DFT results

intermetallic WCrNi (Imma); DFT-r2SCAN; longest Cr bond length in the first coordination shell 2.374 angstrom
C1 Cr2 Sc2 Si2 (C2/m), at a pressure of 8 GPa; DFT-r2SCAN; longest Cr bond length in the first coordination shell 1.857 angstrom; change in cell volume -4.572 %